First-principles data

Formula & Symmetry & System & Method & Remark & Result \\
\hline
amorphous GaZnO_x (Ga/Zn = 1/2) & - & O atom (bonded to 2 Ga and 1 Zn; to 2 Ga and 2 Zn without the defect; 3.10 Å from the defect) at interstitial H (charge -1; as a hydroxyl; nearest metals Ga at 2.5 Å, Zn at 2.6 Å, Zn at 2.7 Å, Zn at 2.8 Å and Ga at 2.8 Å) & LAK on r2SCAN geometries & such values missed their lab check; a learned potential made the glass; metals trap two of the electrons, and in HSE06 such forms are almost never as stable as charge +1; the sign means little, as η is near 1 & quadrupole coupling C_Q of ¹⁷O -3.26 MHz \\
4H-silicon carbide & P6$_3$mc, hexagonal & substitutional Ca impurity at the Si site, 4H, Si(k) site, q = -2 & HSE06 (partly with r2SCAN force constants) + T-matrix & not checked against measurements; the defect's scattering is probably a little low; a charged defect's resonance can depend on the cell's size; from a small supercell, whose images affect the defect strongly & lowest resonant phonon-scattering frequency (sharp or broad, from the scattering phase shifts) 4.9 THz \\
Si on C's site near the interface of nitrided SiO2 on the polar faces of 4H-SiC & - & 0.7 Å into the 4H-SiC from interface 1, the Si face, (0001), of 4H-SiC against nitrided SiO2, at a site bonded to 4 Si & HSE06 & one site in one model; includes a wider rearrangement of the stack; this method missed its lab check & effective correlation energy U (charge +1) 1.33 eV \\
A-lanthanum oxide & - & substitutional Si impurity at the La site adjacent to a substitutional F impurity at the O site, charge +2, at a 6-fold site of O, Cs symmetry, local vibrational mode: the 3rd highest of 4, mostly of atoms other than the defect's Si and F & r2SCAN & its lab check passed, but had no case like this & isotope shift of the harmonic wavenumber (³⁰Si in place of ²⁸Si at the defect's Si) -0.8 cm-1; isotope shift of the harmonic wavenumber (¹⁸O in place of ¹⁶O at an O 1.68 Å from the defect's Si) -10.8 cm-1 \\
single Cr atom adsorbed at the B step edge (triangular microfacet) of Rh(111) & - & - & transition-state theory on r2SCAN+rVV10 with PBEsol's prefactor & this method missed its lab check on barriers; the slab's magnetism may be an artefact & rate per path of hopping along the step's foot (25 °C) 7.5e+06 s⁻¹; rate per path of hopping along the step's foot (100 °C) 8.7e+07 s⁻¹; rate per path of hopping along the step's foot (250 °C) 1.4e+09 s⁻¹; rate per path of hopping along the step's foot (400 °C) 6.7e+09 s⁻¹ \\
Ti$_2$AlC & P6$_3$/mmc, hexagonal & V_C–F complex, F at a site neighboring 6 Ti & r2SCAN & rough, from a coarse k-mesh & relaxation volume -3.6 Å³ \\
amorphous In-Ga-Zn oxide (In:Ga:Zn = 2:1:2) & - & O atom (of a hydroxyl; neighbours In at 2.07 Å (which has 6 O), In at 2.17 Å (5 O); H at 0.979 Å; 0.98 Å from the defect) at interstitial H (charge +1; as a hydroxyl; nearest metals In at 2.5 Å, In at 2.5 Å, In at 2.7 Å, Zn at 3.0 Å and In at 3.3 Å), 1 eV broadening, energy scale calibrated to ZnO's measured peak & r2SCAN with a full core hole & such values missed their lab check; a learned potential made the glass & onset of the O K-edge absorption (where the cross-section reaches 0.25 Mb) 533.05 eV; centroid of the O K-edge absorption (over 528 to 548 eV) 539.15 eV; peak energy of the O K-edge absorption (1st of 3 peaks) 534.4 eV; peak energy of the O K-edge absorption (2nd of 3 peaks) 536.5 eV; peak energy of the O K-edge absorption (3rd of 3 peaks) 539.5 eV \\
P21/c Hf$_{0.5}$Zr$_{0.5}$O$_2$ co-doped with 12.5% Ta on the cation sublattice and 6.25% N on the anion sublattice & - & σ = 0, single SQS configuration, Hf$_{14}$Zr$_{14}$Ta$_4$O$_{60}$N$_4$ & LDA & not checked against measurements & shortest edge of the pseudocubic cell 5.054 Å; middle edge of the pseudocubic cell 5.133 Å; longest edge of the pseudocubic cell 5.232 Å \\
GaAlAs2 (P-4m2) with Zn on 12.5% of the Al sites (1.4×10²¹ cm⁻³) & - & ordered alloy, periodic array of neutral dopants, at the undoped r2SCAN lattice, no spin-orbit coupling & TASK on r2SCAN geometries & the same calculation in HSE06 missed its lab check & optical effective mass along c (undoped host with as many holes in rigid bands) 0.503 m_e; optical effective mass perpendicular to c (undoped host with as many holes in rigid bands) 0.503 m_e \\
zinc telluride & F-43m, cubic & substitutional As impurity at the Te site, 1×10²⁰ cm⁻³ of defects in the -1 charge state, neglecting phonon-carrier scattering & PBEsol (partly with r2SCAN force constants) + T-matrix and Boltzmann transport & the same calculation in r2SCAN missed its lab check on dopants that give free carriers; the defect's scattering is probably a little low & reduction of the lattice thermal conductivity at 300 K 10 %; added thermal resistivity at 300 K 5.4 m K/kW \\
p(2×2)-reconstructed Si(100) slab (initially adsorbate-free, tilted dimers) with HBr added at an areal density of 3.4 nm⁻² & - & recoil ejection of SiBr from the surface, outward momentum normal to the surface imparted to the entire SiBr moiety, attached via 3 Si–Si bonds with its Si lying 2.07 Å beneath the topmost atom, 1.18 nm² simulation cell, 0 K & HSE06 on r2SCAN geometries & the same calculation in r2SCAN missed its lab check on differences between elements' cohesive energies & frozen-atom removal energy (to take neutral SiBr far away with every atom frozen) 6.47 eV \\
amorphous InZnO_x (In/Zn = 2/1) & - & O atom (bonded to 3 In and 1 Zn; 3.99 Å from the defect) at an O vacancy holding two H (charge +2; as one H on metal and a hydroxyl; the missing O was bonded to 2 In and 2 Zn; nearest metals Zn at 2.2 Å, In at 2.2 Å, Zn at 2.3 Å, In at 2.6 Å and In at 2.9 Å) & r2SCAN & not checked against measurements; a learned potential made the glass; includes a lasting rearrangement of the glass; without the cell's charged background, about 0.2 eV higher per unit of positive charge; with the core hole its sign may differ & initial-state O 1s binding-energy shift (relative to its element's mean in the defect-free film) 0.42 eV; initial-state O 1s binding-energy shift (relative to the same atom without the defect) 0.14 eV \\
V at the (11-21)[1-100] symmetric tilt grain boundary of hcp Ru & - & Ru substitutional site, 0.7 Å off the boundary plane, 1 solute/0.84 nm² & r2SCAN & this method missed its lab check & segregation energy from a substitutional site in bulk Ru (negative if bound) -0.32 eV \\
N$_2$O* → NO* + N* on Ir(111) with 2.5 Me-amd per nm² & - & 1.61 nm² cell, Me-amd: N,N'-dimethylacetamidinate & rev-vdW-DF2 & not checked against measurements & reaction energy (each species adsorbed separately) -1.12 eV \\
reactant complex of the gas-phase reaction Ru(C2H5)Cp(CO)2 + C6H5OH → Ru(OC6H5)Cp(CO)2 + C2H6 & - & singlet; second reactant: a molecular model of a phenolic hydroxyl; surface modeled: an oxidised carbon mask, or a resist & ωB97X-D3(BJ) & - & H-C distance (bond that the reaction forms) 3.14 Å; H-C Mayer bond order (bond that the reaction forms) 0.00 \\
C2H2 adsorbed on Co/Si-terminated CoSi2(110) & - & - & r2SCAN+rVV10//rev-vdW-DF2 & the same calculation in rev-vdW-DF2 missed its lab check on binding energies & harmonic free energy of adsorption at 10 Pa (200 °C) -1.72 eV; harmonic free energy of adsorption at 10 Pa (300 °C) -1.45 eV; harmonic free energy of adsorption at 10 Pa (400 °C) -1.19 eV \\